DFT results

Task: estimate the r²SCAN+rVV10 result for CO adsorbed on Si(100)-(2×1), with one NH2 and one H on each dimer, and every NH2 on the same side of the row (coverage 0.85 per nm², intact) (remark: at best metastable, as a reacted form is lower in r2SCAN+rVV10).
Answer: deformation energy of the surface 0.01 eV, deformation energy of the adsorbate 0.00 eV, interaction energy of the deformed adsorbate and surface -0.16 eV, nonlocal dispersion term of the adsorption energy -0.07 eV, zero-point energy change on adsorption 0.02 eV and highest harmonic wavenumber of the adsorbate 2188 cm-1

Task: estimate the r²SCAN+rVV10 result for tris(N,N'-diisopropylformamidinato)indium adsorbed on α-cristobalite SiO2(101) with 4.9 single silanols per nm² (adsorbed without dissociation, 0.61/nm²).
Answer: deformation energy of the surface 0.21 eV, deformation energy of the adsorbate 0.39 eV, interaction energy of the deformed adsorbate and surface -1.67 eV and nonlocal dispersion term of the adsorption energy -0.80 eV